Calculated properties

## reaction SiH3N(CH3)2* → SiH2N(CH3)2* + H* on Si-terminated MnP-type RhSi(011) (axes b < a < c) precovered with 7.6 Cl per nm², supercell area of 1.58 nm²
harmonic transition-state theory on rev-vdW-DF2 results
remark: this method missed its lab check on clean surfaces' barriers; the layer rearranges into a higher form than its reference, and a lower one may exist; may be too fast, as any rise to the separated fragments isn't counted
lg(k_fwd/s⁻¹) at 200 °C: 12.9
lg(k_fwd/s⁻¹) at 300 °C: 12.9
lg(k_fwd/s⁻¹) at 400 °C: 13.0
log₁₀ of the reaction probability per gas-surface collision at 300 °C, without blocking by the layer: 0.0

## CH3C(CH2)(CH3)N* → CH3C(CH2)CH3* + N* on Mo(110) precovered with 23.2 B/nm², supercell area of 1.12 nm²
harmonic transition-state theory on optB88-vdW//rev-vdW-DF2 results
remark: the same calculation in rev-vdW-DF2 missed its lab check on clean surfaces' barriers
lg(k_fwd/s⁻¹) at 200 °C: 3.2
lg(k_fwd/s⁻¹) at 300 °C: 5.1
lg(k_fwd/s⁻¹) at 400 °C: 6.4
base-10 logarithm of the per-site reverse rate constant in s⁻¹ at 300 °C and unit coverages: 1.9

## reaction Ru(Me-amd)2(CO)2* → Ru(Me-amd)(CO)2* + Me-amd* on Al-terminated RuAl(100) precovered with 13.6 H per nm², 1.61 nm² cell, Me-amd: N,N'-dimethylacetamidinate
harmonic transition-state theory on RPBE//rev-vdW-DF2 results
remark: the barrier may be far too high, as the path may not begin at the reactant's lowest pose; DFT didn't follow the whole path; may be too fast, as any rise to the separated fragments isn't counted
lg(k_fwd/s⁻¹) at 200 °C: 2.3
lg(k_fwd/s⁻¹) at 300 °C: 4.2
lg(k_fwd/s⁻¹) at 400 °C: 5.5

## reaction Hf(CH3O)(MeCp)2(NH3)* → Hf(CH3O)(MeCp)2(NH2)* + H* on Hf/N-terminated HfN(100)
harmonic transition-state theory on optB88-vdW//rev-vdW-DF2 results
remark: the same calculation in rev-vdW-DF2 missed its lab check on barriers
lg(k_fwd/s⁻¹) at 200 °C: 8.2
lg(k_fwd/s⁻¹) at 300 °C: 9.0
lg(k_fwd/s⁻¹) at 400 °C: 9.5
base-10 logarithm of the per-site reverse rate constant in s⁻¹ at 300 °C and unit coverages: -7.6

## IrCl(CO)3* → Ir(CO)3* + Cl* on Ir(111) precovered with 21.3 B/nm², supercell area of 1.03 nm²
harmonic transition-state theory on optB88-vdW//rev-vdW-DF2 results
remark: the same calculation in rev-vdW-DF2 missed its lab check on clean surfaces' barriers; the surface itself rearranges; an adsorbed state may be short-lived; the layer rearranges into a higher form than its reference, and a lower one may exist; the search may have missed a lower arrangement of the layer; no saddle, as the path falls straight to the products; may be too fast, as any rise to the separated fragments isn't counted
lg(k_fwd/s⁻¹) at 200 °C: 11.8
lg(k_fwd/s⁻¹) at 300 °C: 12.1
lg(k_fwd/s⁻¹) at 400 °C: 12.3

## reaction AlH2(acac)* → AlH(acac)* + H* on Al/Cu-terminated θ-CuAl2(101), acac: acetylacetonate
harmonic transition-state theory on rev-vdW-DF2 results
remark: this method missed its lab check on barriers; the surface itself rearranges
lg(k_fwd/s⁻¹) at 200 °C: 11.4
lg(k_fwd/s⁻¹) at 300 °C: 11.6
lg(k_fwd/s⁻¹) at 400 °C: 11.8
base-10 logarithm of the per-site reverse rate constant in s⁻¹ at 300 °C and unit coverages: 9.0
reactive sticking coefficient at 300 °C (log10): 0.0

## *SiI3CH3 → *SiI2CH3 + *I on Mo5Si3(110) (Si-terminated)
harmonic transition-state theory on rev-vdW-DF2 results
remark: this method missed its lab check on barriers; DFT didn't follow the whole path
lg(k_fwd/s⁻¹) at 200 °C: 11.2
lg(k_fwd/s⁻¹) at 300 °C: 11.4
lg(k_fwd/s⁻¹) at 400 °C: 11.6
base-10 logarithm of the per-site reverse rate constant in s⁻¹ at 300 °C and unit coverages: -3.8
reactive sticking coefficient at 300 °C (log10): 0.0

## decomposition of adsorbed SiH3Cl to adsorbed SiH3 and adsorbed Cl on silicon-terminated tetragonal WSi2(112) with 8.0 preadsorbed chlorine atoms per square nanometer, supercell area of 1.24 nm²
harmonic transition-state theory on r²SCAN+rVV10//rev-vdW-DF2 results
remark: the same calculation in rev-vdW-DF2 missed its lab check on clean surfaces' barriers; the surface itself rearranges; the layer has a lower arrangement that the search missed; may include a further rebuilding of the surface
lg(k_fwd/s⁻¹) at 200 °C: -12.9
lg(k_fwd/s⁻¹) at 300 °C: -8.7
lg(k_fwd/s⁻¹) at 400 °C: -5.7

## the reaction PtCl2(CO)2* → PtCl2(CO)* + CO* on Si-terminated PtSi(011) (axes b < a < c) precovered with 5.7 I per nm², 1.58 nm² cell
harmonic transition-state theory on RPBE//rev-vdW-DF2 results
remark: the surface itself rearranges; it may split as it lands; the layer rearranges into a higher form than its reference, and a lower one may exist; getting through the layer probably has a higher barrier; only an estimate, as no saddle converged; may be too fast, as any rise to the separated fragments isn't counted; the reactant is unbound in this method, so this means little
lg(k_fwd/s⁻¹) at 200 °C: -15.9
lg(k_fwd/s⁻¹) at 300 °C: -10.8
lg(k_fwd/s⁻¹) at 400 °C: -7.3

## reaction SiHCl3* → SiHCl2* + Cl* on Si-terminated C54-TiSi2(111) precovered with 10.3 Cl per nm², supercell area of 1.36 nm²
harmonic transition-state theory on rev-vdW-DF2 results
remark: this method missed its lab check on clean surfaces' barriers; the surface itself rearranges; the layer rearranges into a lower form than its reference; the layer has a lower arrangement that the search missed; counts from the reactant's rearranged layer; the top may be too high, as its layer is in a higher form than the reactant's; may include a further rebuilding of the surface
lg(k_fwd/s⁻¹) at 200 °C: -12.7
lg(k_fwd/s⁻¹) at 300 °C: -8.5
lg(k_fwd/s⁻¹) at 400 °C: -5.6

## hydrogen loss from adsorbed HCOOH (HCOOH* → HCOO* + H*) on the Rh(211) slab carrying 1.7 preadsorbed C5H4Me groups per nm², supercell area of 1.78 nm²
harmonic transition-state theory on RPBE//rev-vdW-DF2 results
remark: the layer has a lower arrangement that the search missed
lg(k_fwd/s⁻¹) at 200 °C: 12.1
lg(k_fwd/s⁻¹) at 300 °C: 12.3
lg(k_fwd/s⁻¹) at 400 °C: 12.4
base-10 logarithm of the per-site reverse rate constant in s⁻¹ at 300 °C and unit coverages: 2.6

## the reaction Al(Me-amd)(CH3)2* → Al(Me-amd)(CH3)* + CH3* on Al/Cu-terminated η2-CuAl(001) (axes b < c < a), Me-amd: N,N'-dimethylacetamidinate
harmonic transition-state theory on r²SCAN+rVV10//rev-vdW-DF2 results
remark: the same calculation in rev-vdW-DF2 missed its lab check on barriers
lg(k_fwd/s⁻¹) at 200 °C: 9.8
lg(k_fwd/s⁻¹) at 300 °C: 10.5
lg(k_fwd/s⁻¹) at 400 °C: 11.0
base-10 logarithm of the per-site reverse rate constant in s⁻¹ at 300 °C and unit coverages: 3.2
reactive sticking coefficient at 300 °C (log10): 0.0

## reaction Ni(tmeda)Cl2* → NiCl2* + tmeda* on Al/Ni-terminated NiAl(110) precovered with 7.3 CH3 per nm², 1.64 nm² cell, tmeda: tetramethylethylenediamine
harmonic transition-state theory on optB88-vdW//rev-vdW-DF2 results
remark: the same calculation in rev-vdW-DF2 missed its lab check on clean surfaces' barriers; DFT didn't follow the whole path; may be too fast, as any rise to the separated fragments isn't counted
lg(k_fwd/s⁻¹) at 200 °C: 4.2
lg(k_fwd/s⁻¹) at 300 °C: 5.7
lg(k_fwd/s⁻¹) at 400 °C: 6.8

## the reaction CC(O)CHC(O)O* → OC(O)CHCO* + C* on Pt(111)
harmonic transition-state theory on r²SCAN+rVV10//rev-vdW-DF2 results
remark: the same calculation in rev-vdW-DF2 missed its lab check on barriers
lg(k_fwd/s⁻¹) at 200 °C: 5.6
lg(k_fwd/s⁻¹) at 300 °C: 7.0
lg(k_fwd/s⁻¹) at 400 °C: 8.0
base-10 logarithm of the per-site reverse rate constant in s⁻¹ at 300 °C and unit coverages: 2.4

## surface reaction CHCHCCH* → CHCCH* + CH* on tetragonal MoSi2(110) (Mo/Si termination)
harmonic transition-state theory on RPBE//rev-vdW-DF2 results
lg(k_fwd/s⁻¹) at 200 °C: -1.9
lg(k_fwd/s⁻¹) at 300 °C: 0.9
lg(k_fwd/s⁻¹) at 400 °C: 2.8
base-10 logarithm of the per-site reverse rate constant in s⁻¹ at 300 °C and unit coverages: -3.0

## dissociation of adsorbed Al(CH3O)(CH3) into adsorbed Al(CH3O) and CH3 on the Al-terminated (110) surface of D0₂₃ ZrAl3
harmonic transition-state theory on r²SCAN+rVV10//rev-vdW-DF2 results
remark: the same calculation in rev-vdW-DF2 missed its lab check on barriers
lg(k_fwd/s⁻¹) at 200 °C: 3.0
lg(k_fwd/s⁻¹) at 300 °C: 4.8
lg(k_fwd/s⁻¹) at 400 °C: 6.0
base-10 logarithm of the per-site reverse rate constant in s⁻¹ at 300 °C and unit coverages: 11.9

## the reaction Si2H6* → 2 SiH3* on Si-terminated TaSi2(10-12) precovered with 15.7 F per nm², 1.53 nm² cell
harmonic transition-state theory on r²SCAN+rVV10//rev-vdW-DF2 results
remark: the same calculation in rev-vdW-DF2 missed its lab check on clean surfaces' barriers; the surface itself rearranges; the layer rearranges into a lower form than its reference; it may split as it lands; the layer has a lower arrangement that the search missed; the barrier may be too high, as the path starts above the reactants' lowest state; counts from the reactant's rearranged layer; the top may be too high, as its layer is in a higher form than the reactant's; the search may have missed a lower arrangement of the layer; may include a further rebuilding of the surface; a lower path, on which other bonds change too, may exist
lg(k_fwd/s⁻¹) at 200 °C: -7.2
lg(k_fwd/s⁻¹) at 300 °C: -3.9
lg(k_fwd/s⁻¹) at 400 °C: -1.5

## Ti(CH3)Cl3(a) → Ti(CH2)Cl3(a) + H(a) on Ti5Si3(0001)-Si/Ti
harmonic transition-state theory on rev-vdW-DF2 results
remark: this method missed its lab check on barriers; the program warned about an electronic state; it probably has a faster way to split
lg(k_fwd/s⁻¹) at 200 °C: 9.8
lg(k_fwd/s⁻¹) at 300 °C: 10.2
lg(k_fwd/s⁻¹) at 400 °C: 10.5
base-10 logarithm of the per-site reverse rate constant in s⁻¹ at 300 °C and unit coverages: -1.5
reactive sticking coefficient at 300 °C (log10): 0.0

## reaction Ru(CH2CHCHCH2)(CO)3* + O* → Ru(CH2CHCHCH)(CO)3* + OH* on Ru(0001) precovered with 10.1 O per nm², supercell area of 1.59 nm²
harmonic transition-state theory on optB88-vdW//rev-vdW-DF2 results
remark: the same calculation in rev-vdW-DF2 missed its lab check on clean surfaces' barriers; a ligand is bound by another atom than usual; may be too fast, as any rise to the separated fragments isn't counted
log10 k_fwd (s⁻¹ per site, unit coverages) at 200 °C: 1.2
log10 k_fwd (s⁻¹ per site, unit coverages) at 300 °C: 3.8
log10 k_fwd (s⁻¹ per site, unit coverages) at 400 °C: 5.7

## the reaction SiN(C(CH3)(NCH(CH3)2))(CH(CH3)2)* → iPr-amd* + Si* on Ni/Si-terminated NiSi(010) (axes b < a < c), iPr-amd: N,N'-diisopropylacetamidinate
harmonic transition-state theory on rev-vdW-DF2 results
remark: this method missed its lab check on barriers; the surface itself rearranges
lg(k_fwd/s⁻¹) at 200 °C: 7.0
lg(k_fwd/s⁻¹) at 300 °C: 7.9
lg(k_fwd/s⁻¹) at 400 °C: 8.5
base-10 logarithm of the per-site reverse rate constant in s⁻¹ at 300 °C and unit coverages: 5.7

## Ti(CH3)Cl3 + AlH2 → Ti(CH3)Cl2 + AlH2Cl reaction with all species adsorbed on Al-terminated Al3Ti(110)
harmonic transition-state theory on optB88-vdW//rev-vdW-DF2 results
remark: the same calculation in rev-vdW-DF2 missed its lab check on barriers
log10 k_fwd (s⁻¹ per site, unit coverages) at 200 °C: 8.9
log10 k_fwd (s⁻¹ per site, unit coverages) at 300 °C: 9.6
log10 k_fwd (s⁻¹ per site, unit coverages) at 400 °C: 10.1
base-10 logarithm of the per-site reverse rate constant in s⁻¹ at 300 °C and unit coverages: 10.0

## Hf(CH2)(CH3)* → Hf(CH3)* + CH2* on the Si-terminated HfSi(210) surface (b < c < a)
harmonic transition-state theory on optB88-vdW//rev-vdW-DF2 results
remark: the same calculation in rev-vdW-DF2 missed its lab check on barriers
lg(k_fwd/s⁻¹) at 200 °C: 0.2
lg(k_fwd/s⁻¹) at 300 °C: 2.3
lg(k_fwd/s⁻¹) at 400 °C: 3.9
base-10 logarithm of the per-site reverse rate constant in s⁻¹ at 300 °C and unit coverages: 6.5

## Si2Cl6(ads) → SiCl2SiCl3(ads) + Cl(ads) on Si-terminated IrSi(011), axes b < a < c, at an Si precoverage of 7.6 nm⁻², supercell area of 1.57 nm²
harmonic transition-state theory on rev-vdW-DF2 results
remark: this method missed its lab check on clean surfaces' barriers; may be too fast, as any rise to the separated fragments isn't counted
lg(k_fwd/s⁻¹) at 200 °C: 10.4
lg(k_fwd/s⁻¹) at 300 °C: 10.7
lg(k_fwd/s⁻¹) at 400 °C: 10.9
reactive sticking coefficient at 300 °C (log10): -1.7

## SiCl4(ad) → SiCl3(ad) + Cl(ad) on RuSi(110) (CsCl prototype, Ru/Si-terminated) with Ru precoverage 16.5 nm⁻², supercell area of 0.97 nm²
harmonic transition-state theory on r²SCAN+rVV10//rev-vdW-DF2 results
remark: the same calculation in rev-vdW-DF2 missed its lab check on clean surfaces' barriers; the program warned about an electronic state; the saddle is mainly another motion than the bond's breaking; may be too fast, as any rise to the separated fragments isn't counted; DFT didn't follow the whole path; further bonds break past the saddle
lg(k_fwd/s⁻¹) at 200 °C: 11.6
lg(k_fwd/s⁻¹) at 300 °C: 11.8
lg(k_fwd/s⁻¹) at 400 °C: 11.8
reactive sticking coefficient at 300 °C (log10): 0.0

## SiH4(a) → SiH3(a) + H(a) on Si-terminated NbSi2(10-12) predosed to a coverage of 5.2 I atoms/nm², supercell area of 1.53 nm²
harmonic transition-state theory on optB88-vdW//rev-vdW-DF2 results
remark: the same calculation in rev-vdW-DF2 missed its lab check on clean surfaces' barriers; the layer rearranges into a higher form than its reference, and a lower one may exist; the surface itself rearranges
lg(k_fwd/s⁻¹) at 200 °C: 10.3
lg(k_fwd/s⁻¹) at 300 °C: 10.8
lg(k_fwd/s⁻¹) at 400 °C: 11.2

## Ta(NH2)(HI)I4* dissociation into Ta(NH2)I4* + HI* on the nitrogen-terminated (10-11) surface of ε-TaN
harmonic transition-state theory on r²SCAN+rVV10//rev-vdW-DF2 results
remark: the same calculation in rev-vdW-DF2 missed its lab check on barriers; further bonds break past the saddle
lg(k_fwd/s⁻¹) at 200 °C: 10.0
lg(k_fwd/s⁻¹) at 300 °C: 10.5
lg(k_fwd/s⁻¹) at 400 °C: 10.8
base-10 logarithm of the per-site reverse rate constant in s⁻¹ at 300 °C and unit coverages: -19.1

## the reaction CoH(PF3)4* → Co(PF3)4* + H* on Co/Si-terminated CoSi(100) precovered with 14.1 Si per nm², 1.56 nm² cell
harmonic transition-state theory on rev-vdW-DF2 results
remark: this method missed its lab check on clean surfaces' barriers; the surface itself rearranges; may be too fast, as any rise to the separated fragments isn't counted
lg(k_fwd/s⁻¹) at 200 °C: 11.7
lg(k_fwd/s⁻¹) at 300 °C: 12.0
lg(k_fwd/s⁻¹) at 400 °C: 12.2
reactive sticking coefficient at 300 °C (log10): -0.5

## reaction Al(EtCp)(CH3)2* → Al(CH3)2* + (EtCp)* on Al-terminated Ni2Al3(10-11)
harmonic transition-state theory on rev-vdW-DF2 results
remark: this method missed its lab check on barriers; an adsorbate's ring lies on the surface, and has nearly left its metal
lg(k_fwd/s⁻¹) at 200 °C: 10.3
lg(k_fwd/s⁻¹) at 300 °C: 10.5
lg(k_fwd/s⁻¹) at 400 °C: 10.7

## reaction ScCp2Cl* → ScCpCl* + (Cp)* on Al/Sc-terminated Al3Sc(111) precovered with 10.3 H per nm², supercell area of 2.03 nm²
harmonic transition-state theory on optB88-vdW//rev-vdW-DF2 results
remark: the same calculation in rev-vdW-DF2 missed its lab check on clean surfaces' barriers; DFT didn't follow the whole path; may be too fast, as any rise to the separated fragments isn't counted
lg(k_fwd/s⁻¹) at 200 °C: 2.5
lg(k_fwd/s⁻¹) at 300 °C: 4.3
lg(k_fwd/s⁻¹) at 400 °C: 5.5

## Si(CH3)2(OC(CH3)(CHC(CH3)(O)))* → acac* + Si(CH3)2* on Cu(111), acac: acetylacetonate
harmonic transition-state theory on RPBE//rev-vdW-DF2 results
remark: no saddle was found on the path
lg(k_fwd/s⁻¹) at 200 °C: 4.7
lg(k_fwd/s⁻¹) at 300 °C: 6.5
lg(k_fwd/s⁻¹) at 400 °C: 7.8
base-10 logarithm of the per-site reverse rate constant in s⁻¹ at 300 °C and unit coverages: 10.1